Computed values

HSE06 on r2SCAN geometries run on amorphous InGaZnO_x (In/Ga/Zn molar ratio 1/1/2), O atom (bonded to 2 In and 1 Zn; 2.66 Å from the defect) at interstitial H (charge -1; as H on metal; nearest metals Zn at 1.7 Å, In at 1.9 Å, Zn at 2.3 Å, Zn at 2.9 Å and Ga at 3.1 Å) (remark: such values missed their lab check; a learned potential made the glass; usually not the lowest form at this charge; includes a lasting rearrangement of the glass) finished: quadrupole coupling C_Q of ¹⁷O = 4.69 MHz
r2SCAN+rVV10 run on isolated Pd atom on suspended defect-free single-layer 2H-MoS2, strained 6% biaxially in tension, at the transition state for passing through finished: distance from the sheet's mid-plane = 1.27 Å, Bader charge of Pd = 0.05 e, Hirshfeld moment of Pd = 0.04 μB, net spin moment = 2 μB, shortest Pd-S distance = 2.26 Å, shortest Pd-Mo distance = 2.56 Å
transition-state theory on HSE06-D3(BJ)//r2SCAN+rVV10 run on β-Si3N4(0001) with 6.0 NH2 and 6.0 NH per nm², etch step (*N)2(*NH)SiF + H2(g) → (*N)2SiHF···*NH2 (H2 adding across the Si-N back bond (to *NH)), 1.50 nm² cell (remark: r2SCAN+rVV10 missed its lab check on barriers) finished: log10 of the rate of crossing the barrier in s⁻¹ (from the gas at 1 Torr, per free site, 25 °C) = -40.1, log10 of the rate of crossing the barrier in s⁻¹ (from the gas at 1 Torr, per free site, 250 °C) = -21.3, log10 of the rate of crossing the barrier in s⁻¹ (from the gas at 1 Torr, per free site, 600 °C) = -11.3
CCSD(T)//ωB97X-D3(BJ) run on the gas-phase ion-pair formation e⁻ + YCl3(NH3) → YCl3⁻ + NH3⁺ + e⁻ (remark: not checked against measurements) finished: thermochemical threshold energy at 0 K = 10.08 eV